{"formula": "Ru substituting for Ni at the Σ7 (321)[-111] symmetric tilt grain boundary in CsCl-type NiAl", "case": "one solute atom per 0.92 nm²", "xc": "RPBE", "remark": "not checked against measurements", "E_seg,min (from a substitutional site in bulk NiAl, negative if bound) [eV]": -0.08}